1. Sr2Zn3Ga4Si [P-4m2], -0.8% biaxial strain in the (001) plane: PET-MAD-S 1.6 (machine-learned potential) E(ε) − E(0) 0.670 meV per atom, mean in-plane stress σ_∥ (positive = tensile) -0.683 GPa